Calculated properties

crystal	symmetry	method	calculated E_gap [eV]
SnSi5C6	C222	r2SCAN	1.7